Computed values

## GaN/In₀.₂₅Al₀.₆₂₅Ga₀.₁₂₅N heterojunction, strained to GaN (101̄0)
HSE06 + SOC results
calculated energy gap of GaN: 3.22 eV
calculated energy gap of In₀.₂₅Al₀.₆₂₅Ga₀.₁₂₅N: 3.35 eV